Simulation summary

Formula  Symmetry  Theory  Result
CeHPo  #187  r2SCAN  mean Ce Bader volume 21.4 Å³; mean H Bader volume 9.5 Å³; mean Po Bader volume 39.5 Å³
YAu2ZnAl  I-4m2  r2SCAN  mean Y Bader volume 15.8 Å³; mean Au Bader volume 28.8 Å³; mean Zn Bader volume 14.7 Å³; mean Al Bader volume 8.9 Å³
BaAl$_{2}$O$_{7}$B$_{2}$  #155  r2SCAN  mean Ba Bader volume 24.1 Å³; mean Al Bader volume 3.6 Å³; mean B Bader volume 1.6 Å³; mean O Bader volume 18.4 Å³
gadolinium zirconium antimonide (GdZrSb)  #139  r2SCAN+rVV10  mean Gd Bader volume 20.9 Å³; mean Zr Bader volume 20.2 Å³; mean Sb Bader volume 35.6 Å³
cerium tantalum molybdenum nitride (Ce$_{2}$TaMoN$_{6}$)  #14  r2SCAN  mean Ce Bader volume 15.9 Å³; mean Ta Bader volume 9.5 Å³; mean Mo Bader volume 9.5 Å³; mean N Bader volume 12.1 Å³
Sc5SiS5  C2/m  r2SCAN  mean Sc Bader volume 10.6 Å³; mean Si Bader volume 28.1 Å³; mean S Bader volume 27.3 Å³
intermetallic Sr$_{2}$Ca$_{13}$  #2  r2SCAN  mean Sr Bader volume 34.0 Å³; mean Ca Bader volume 46.4 Å³
Ca2La3N4  C2/m  r2SCAN  mean Ca Bader volume 15.1 Å³; mean La Bader volume 24.7 Å³; mean N Bader volume 18.7 Å³
Y3MgCu3  Cmcm  r2SCAN  mean Y Bader volume 18.4 Å³; mean Mg Bader volume 10.8 Å³; mean Cu Bader volume 28.2 Å³
rubidium magnesium cadmium fluoride (RbMgCdF$_{6}$)  #12  r2SCAN  mean Rb Bader volume 26.2 Å³; mean Mg Bader volume 4.5 Å³; mean Cd Bader volume 14.1 Å³; mean F Bader volume 15.1 Å³
SnZnP$_{2}$O$_{7}$  #2  r2SCAN  mean Zn Bader volume 11.6 Å³; mean Sn Bader volume 22.2 Å³; mean P Bader volume 2.8 Å³; mean O Bader volume 16.5 Å³
intermetallic VIr$_{5}$  #65  r2SCAN  mean V Bader volume 8.3 Å³; mean Ir Bader volume 15.1 Å³